DFT results

Sr2Ni5Zn12 (R-3m, No. 166); DFT (r2SCAN); ΔH_f -0.22 eV/atom
ScPtSn (P-62c, No. 190); DFT (r2SCAN); ΔH_f -1.08 eV/atom
CsPuHBr6 (P1); r2SCAN+rVV10; ΔH_f -1.39 eV/atom
NaAu2O4 (I41/a, No. 88); DFT (r2SCAN); ΔH_f -0.53 eV/atom
La2AtBr5 (Pm, No. 6); r2SCAN+rVV10; ΔH_f -2.15 eV/atom
KCaAsS4 (P21/m, No. 11); r2SCAN+rVV10; ΔH_f -1.16 eV/atom
Rb6MnP4 (P63mc, No. 186); r2SCAN+rVV10; ΔH_f -0.37 eV/atom
C15H19NO2S (P-1, No. 2); r2SCAN+rVV10; ΔH_f -0.09 eV/atom
C9H5BrO2 (P21, No. 4); r2SCAN+rVV10; ΔH_f -0.14 eV/atom
Sr2YAgSe4 (P2/m); r2SCAN+rVV10; ΔH_f -1.84 eV/atom
Sc3Mg3CuGe2 (P-62m, No. 189); DFT (r2SCAN); ΔH_f -0.55 eV/atom
C20H24N2O6S2 (P-1, No. 2); r2SCAN+rVV10; ΔH_f -0.27 eV/atom
Nb5Co4P4 (I4/m); DFT (r2SCAN); ΔH_f -0.83 eV/atom
YRh5InAs2 (P4/mmm, No. 123); DFT (r2SCAN); ΔH_f -0.69 eV/atom
La4BBr5 (C2/m, No. 12); r2SCAN+rVV10; ΔH_f -1.67 eV/atom
Nb2Co2Au (P4/mbm, No. 127); DFT (r2SCAN); ΔH_f -0.12 eV/atom
LaBiIn2Te4 (P2/m, No. 10); r2SCAN+rVV10; ΔH_f -0.73 eV/atom
Na5Sr3 (P4/mmm, No. 123); DFT (r2SCAN); ΔH_f 0.01 eV/atom
Y2Co3Ga4 (Fmmm); DFT (r2SCAN); ΔH_f -0.36 eV/atom
NiCoO3 (P-1, No. 2); r2SCAN+U; ΔH_f -1.04 eV/atom
CoNiSn4 (P4/mmm); DFT (r2SCAN); ΔH_f -0.05 eV/atom
TbV4Fe8 (I4/mmm); DFT (r2SCAN); ΔH_f -0.04 eV/atom
ScW3B4 (Pmm2, No. 25); DFT (r2SCAN); ΔH_f -0.51 eV/atom
HfCr3Ge2 (P63/mmc, No. 194); DFT (r2SCAN); ΔH_f -0.17 eV/atom